Task: estimate the DFT (PBEsol) result for the (010) surface of Ge4Si3C in Cm (7.5 Å film).
Answer: average nearest-neighbor distance ⟨d$_{NN}$⟩ 2.157 Å, vertical distance between the film's topmost and bottommost nuclei 6.603 Å and minimum interatomic distance 1.800 Å

Q: What does DFT (LDA) give for a two-dimensional structure of beta-MoTe$_2$ (1 layer thick) (remark: doubtful: it includes the strain energy of another functional's geometry)?
A: The ΔH$_f$ is -0.15 eV atom⁻¹.